When a surface Ga atom (bonded to 3 O, and to N of the adsorbate; 2.6 Å below the adsorbate-free surface's top heavy atom) beside the adsorbed product of the step Hf(NMe2)3* → Hf(NMe2)2* + NMe2* (earlier: Hf(NMe2)4 dissociates at its bond to NMe2) on clean amorphous InGaZnO<sub>4</sub> surface (0.86 nm⁻² coverage) is calculated with HSE06 ΔSCF on r2SCAN+rVV10 geometries (remark: its lab check passed, but had no case like this; one small patch, and a learned potential made the glass; its calibration, in a metal, may not carry over; the product may have lower forms), the core-level Ga 2p3/2 binding energy (from the vacuum level of the adsorbate-free surface, calibrated to one measured line) is 1123.40 eV. We ran r2SCAN+rVV10 on O<sub>3</sub> on GaN(0001) where there are three Cl to every four outermost Ga atoms (adsorbed as the whole molecule, 0.95 per square nanometre) (remark: distant slab atoms move, so it may depend on the cell's size; the slab has an unscreened polarization field; at best metastable, as a reacted form is lower in r2SCAN+rVV10) and found that its net Bader charge on the adsorbate is -0.22 e and its vacuum level shift on adsorption is 0.01 eV. We ran rev-vdW-DF2 on the band of the Mo-Cl stretch of Cl bonded to Mo (mixed with the motion of the slab's own bonds; one mode per cell) at the reacting site after the step O-H* + MoO2Cl2 → O-MoO2Cl* + HCl on TiN(111) with the next N layer sites fully taken by O and one third of the O capped with H (cell area 0.9 nm²) (remark: such values missed their lab check in r2SCAN+rVV10; an idealized termination; the product may have lower forms) and found that its harmonic wavenumber is 427 cm-1. We ran r2SCAN ΔSCF on r2SCAN+rVV10 geometries on an N atom (bonded to 2 C and Hf) of intact adsorbed Hf(NEtMe)4 on bare MgO(100) (coverage 0.71 per nm²) (remark: not checked against measurements) and found that its core-level N 1s binding-energy shift (relative to N bonded to 2 C and Hf in gaseous Hf(NEtMe)4) is -1.00 eV, its initial-state part of the N 1s shift (relative to N bonded to 2 C and Hf in gaseous Hf(NEtMe)4) is -0.26 eV and its final-state (screening) part of the N 1s shift (relative to N bonded to 2 C and Hf in gaseous Hf(NEtMe)4) is -0.74 eV. We ran r2SCAN+rVV10//rev-vdW-DF2 on the reaction Al(acac)(CH3)* → Al(acac)* + CH3* on Al-terminated Ni2Al3(10-11) (acac: acetylacetonate) (remark: the same calculation in rev-vdW-DF2 missed its lab check; only an estimate, as no saddle converged) and found that its activation barrier from the adsorbed reactant is 1.11 eV. We ran r2SCAN ΔSCF on r2SCAN+rVV10 geometries on a surface O atom (bonded to 2 Al, and to Al of the adsorbate; accepting an H bond from O; level with the adsorbate-free surface's top heavy atom) beside the adsorbed product of the step O-AlMe2* + O → O-AlMe(CH2)* + OH (earlier: AlMe3 monomer binds at O-H and loses Me as CH4) on surface-hydroxylated (0001) α-Al<sub>2</sub>O<sub>3</sub> (areal density of bridging OH = 15.3 nm⁻²) (0.73 nm⁻² coverage) (remark: its lab check passed, but had no case like this; the product may have lower forms) and found that its core-level O 1s binding energy (from the vacuum level of the adsorbate-free surface, calibrated to one measured line) is 534.10 eV, its core-level O 1s binding-energy shift (relative to the substrate's own line) is -0.14 eV, its initial-state part of the O 1s shift (relative to the substrate's own line) is -0.46 eV and its final-state (screening) part of the O 1s shift (relative to the substrate's own line) is 0.32 eV. We ran r2SCAN+rVV10 on a single O adatom on bare wurtzite ZnO(10-10) (remark: not checked against measurements) and found that its adsorption energy from the free atom (negative if bound) is -1.791 eV. When the C–Sc complex (C<sub>O</sub>–Sc<sub>Hf</sub>) in monoclinic HfO<sub>2</sub> (space group P2<sub>1</sub>/c) (charge +2, spin 1/2, on the O site with 3 Hf at a mean 2.08 Å, about C1 symmetry, nucleus: O with 1 C at 1.37 Å, 1 Hf at 2.17 Å and 1 Sc at 2.24 Å, 1.37 Å from the atom with the most spin) is calculated with PBEsol on HSE06 geometries, the isotropic ¹⁷O hyperfine coupling a is -5.84 MHz, the axial ¹⁷O hyperfine coupling b (A∥ = a + 2b) is -21.2 MHz, the quadrupole coupling eQVzz/h of ¹⁷O is -6.87 MHz and the net spin on the atom (in its Voronoi cell) is 0.130 electrons. We ran r2SCAN on brittle cleavage along a (111) sheet of P solutes occupying Si lattice sites in CoSi<sub>2</sub> (space group Fm-3m) (fluorite-type, areal density 2.05 nm⁻² of P (1 in 4 primitive cells of the plane), charge-neutral, split between layers 1.53 Å apart, Si termination on both halves, P incorporated in the uncleaved crystal) and found that its Bader charge of P is -0.37 e, its shortest P-Co distance is 2.243 Å and its expansion normal to the sheet is -0.04 Å. We ran PBE0-D3(BJ)/SMD//B3LYP-D4 on the aqueous cleavage of the Si-O bond of Si(OH)3-OC2H5 (a cluster model of deposited SiO2) by HF with H3O⁺ (with 3 extra water molecules treated explicitly, 1 mol L⁻¹ preassembled etchant, via an associative pathway) (remark: this method missed its lab check) and found that its Gibbs energy barrier at 25 °C (largest rise from the reactants or any minimum reached first) is 63.5 kJ/mol and its log10 of the Eyring rate per bond in s⁻¹ (25 °C, 1 mol/L of preassociated etchant) is 1.7. We ran G0W0@ωB97X-D3(BJ)//ωB97X-D3(BJ) on gaseous ZnEt2(OMe2) (name: (dimethyl ether)diethylzinc) and found that its binding energy of occupied level 1 (counted from the highest, with levels of like energy grouped) is 8.3 eV. When aqueous Si-Ge scission with F⁻ as the etching species (Si(SiH<sub>3</sub>)<sub>2</sub>(OH)-GeH<sub>3</sub> cluster for SiGe) (3 additional explicit water molecules, 1 M etchant, associative mechanism) is calculated with LC-ωPBE-D3(BJ)/SMD//B3LYP-D4 (remark: this method missed its lab check; no saddle was found, so a constrained structure stands in for it), the Gibbs energy of the second transition state relative to the separated reactants (Si-Ge breaks, 25 °C) is 45.4 kJ/mol. We ran HISS on a vanadium substitutional on La in A-type La<sub>2</sub>O<sub>3</sub> (spin magnetic moments of 0 and 1 μB in charge states +2 and +1, respectively) (remark: such barriers missed their lab check, and real ones can be far lower) and found that its Marcus capture barrier (electron capture at charge +2) is 0.55 eV. When a wurtzite ZnO(0001) film sandwiched between V-terminated VN(111) electrodes under short-circuit conditions (single-domain model, film thickness of 8 cation planes, VN (rock salt) epitaxially strained to the film) is calculated with r2SCAN+rVV10 (remark: this method missed its lab check; an electrode reconstructed; an interface reacted; carriers spilled into the film in r2SCAN+rVV10, so barriers and fields reflect a pinned band edge, not the interface; includes any change in the interface's bonding), the change in the electron barrier on polarization switching (pointing away from the electrode minus toward it) is -1.27 eV and the effective screening length is -0.061 Å. We ran PBEsol ΔSCF on r2SCAN+rVV10 geometries on a C atom (in C2H3O; bonded to 3 H and C) of reacted acetic acid (split into C2H3O (on O and Pt) and OH (on Pt)) on 0.25 ML O(fcc)/Pt(111)-(2×2) (0.94 nm⁻² coverage) (remark: other products may be lower) and found that its core-level C 1s binding energy (from the Fermi level, calibrated to one measured line) is 284.37 eV. When Cl diffusion along the Rh(111)/Si-terminated 3C-SiC(111) coincidence interface (lattices matched 4:3 by surface cells, in-plane rotation 30°, SiC lattice strained to fit by 0.7% and 0.7%) is calculated with PBEsol (remark: the same calculation in r2SCAN missed its lab check; an idealized interface), the migration barrier of the pair of substitutional Cl and a vacancy on Rh sites (along [-101]) is 2.40 eV and the migration barrier of the pair of substitutional Cl and a vacancy on Rh sites (along [1-21]) is 2.40 eV. We ran ωB97X-D3(BJ) on gaseous W(CO)4(thf)⁺ (doublet, cation of: tetracarbonyl(tetrahydrofuran)tungsten) and found that its zero-point energy is 4.166 eV. When an O atom (bonded to 2 In and 1 Zn; 2.88 Å from the defect) at an O vacancy holding one H (charge +1; as H on metal; the missing O was bonded to 3 In and 1 Zn; nearest metals In at 1.9 Å, In at 2.3 Å, In at 2.3 Å, Zn at 2.7 Å and In at 3.3 Å) in amorphous indium-zinc oxide (2:1 In:Zn) is calculated with LAK on r2SCAN geometries (remark: such values missed their lab check; a learned potential made the glass), the quadrupole coupling C_Q of ¹⁷O is 3.66 MHz. We ran rev-vdW-DF2 on the band of the symmetric C-H stretch of CH3 bonded to Si (3 modes per cell) at the reacting site after the step SiMe3(NMe2) → SiMe3* + NMe2* on bare (110) facet of InAs (cell area 1.6 nm²) (remark: the product may have lower forms) and found that its harmonic wavenumber (intensity-weighted mean) is 2908 cm-1. When a Si adatom on Pd(100) is calculated with r2SCAN+rVV10 (remark: not checked against measurements; the slab's magnetism may be an artefact), the adsorption energy from the free atom (negative if bound) is -7.212 eV. When an isolated Pd adatom at the B-type step (triangular microfacet) on Al(111) is calculated with transition-state theory on PBEsol with r2SCAN+rVV10's prefactor (remark: the same calculation in r2SCAN+rVV10 missed its lab check on barriers; the adatom is metastable, as it's lower once it enters or rearranges the surface; only a scale, as the barrier is under 3 kT), the rate per path of hopping on the terrace (100 °C) is 1.6e+11 s⁻¹, the rate per path of hopping on the terrace (250 °C) is 3.2e+11 s⁻¹ and the rate per path of hopping on the terrace (400 °C) is 4.7e+11 s⁻¹. When the gas-phase dissociative electron attachment e⁻ + SePh2 → SePh⁻ + Ph is calculated with B2GP-PLYP-D3(BJ)//ωB97X-D3(BJ) (remark: not checked against measurements), the thermochemical threshold energy at 0 K is 0.93 eV. We ran PBE0-D3(BJ)/SMD//B3LYP-D4 on the aqueous cleavage of the Sc-N bond of ScF2(H2O)-NHSc(OH)2(H2O) (a cluster model of ScN) by OH⁻ (3 further explicit waters, etchant at 1 mol/L, hydrolysis) (remark: this method missed its lab check; the metal has fewer neighbors than in many solids, so may react far more easily than its film; the metal may hold too few waters; ωB97M-V's barriers on metals are below measured ones; forms with a further bridge, which can be much lower, were left out) and found that its Gibbs energy barrier at 25 °C (largest rise from the reactants or any minimum reached first) is 49.4 kJ/mol and its log10 of the Eyring rate per bond in s⁻¹ (25 °C, 1 mol/L of etchant) is 4.1. We ran r2SCAN+rVV10 on Mn_2 on W(110)-(2×1)-O (0.5 ML, threefold hollow sites) (lowest-energy configuration found, surface reaction allowed) (remark: this method missed its lab check; it reacts with the surface, and a lower structure may well be missing) and found that its binding energy per atom against isolated adatoms (positive if bound) is 0.18 eV and its binding energy per atom against free atoms (positive if bound) is 2.90 eV.